Computed values

H at an interstitial site near the interface between the MoS2 monolayer and its amorphous Al2O3 overlayer (0.3 Å into the monolayer MoS2 from interface 2, bonded to 1 O at charge +1, bonded to 1 S at charge -1, Fermi level at the VBM of monolayer MoS2, against H2 molecules) was studied in HISS (remark: one site in one model; includes a wider rearrangement of the stack; its depth differs with its charge; not checked against measurements), where its formation energy (charge +1) equals -3.94 eV.

Within RPBE//rev-vdW-DF2, CCHCCC adsorbed on Al/Ru-terminated RuAl(110) (remark: the same calculation in rev-vdW-DF2 missed its lab check) is found to have a formation energy (against CH4(g) and H2(g)) of 8.49 eV.

H interstitial near the interface between Al2O3 and As-terminated GaAs(001) (8.8 Å into the GaAs from interface 1, the upper As-terminated (001) face of GaAs against Al2O3, bonded to 1 As + 1 Ga at charge +1, bonded to 1 Ga at charge -1, Fermi level at the VBM of GaAs, against H2 molecules) was studied in HISS (remark: one site in one model; not checked against measurements), where its formation energy (charge +1) equals 0.62 eV, its formation energy (charge 0) equals 2.07 eV and its formation energy (charge -1) equals 2.67 eV.

atomic Cu adsorbed on Al/Cu-terminated η2-CuAl(001) (axes b < c < a) was studied in r²SCAN+rVV10//rev-vdW-DF2 (remark: the same calculation in rev-vdW-DF2 missed its lab check), where its formation energy (against Cu(s)) equals 0.84 eV.

Rh(cod)Cp adsorbed on Rh(211) precovered with 11.2 H per nm² (1.78 nm² cell, cod: 1,5-cyclooctadiene) was studied in optB88-vdW//rev-vdW-DF2 (remark: the same calculation in rev-vdW-DF2 missed its lab check on clean surfaces), where its formation energy (against Rh(cod)Cp(g)) equals -2.43 eV and its change in adsorption energy from the clean surface (positive if weaker) equals 0.64 eV.

Within RPBE//rev-vdW-DF2, SiH2Cl* on Si-terminated TaSi2(10-12) precovered with 11.8 Si*/nm² (1.53 nm² cell) (remark: the same calculation in rev-vdW-DF2 missed its lab check on clean surfaces) is found to have a formation energy (against SiH4(g), HCl(g) and H2(g)) of -1.11 eV and a change in adsorption energy from the clean surface (positive if weaker) of -0.12 eV.

Within r²SCAN+rVV10//rev-vdW-DF2, SiH2 at Ni-terminated Ni2Si(100) (δ phase, b < a < c axis convention) precovered by 13.4 Si per nm² (1.05 nm² cell) (remark: the same calculation in rev-vdW-DF2 missed its lab check on clean surfaces) is found to have a formation energy (against SiH4(g) and H2(g)) of -0.68 eV and a change in adsorption energy from the clean surface (positive if weaker) of 0.74 eV.

interstitial O in the Si2N2O/Si(001) interface region (3.8 Å into the Si from interface 2, bonded to 2 Si at charge 0, Fermi level at the VBM of Si, against O2 molecules) was studied in HSE06 (remark: one site in one model; not checked against measurements), where its formation energy (charge 0) equals -3.07 eV.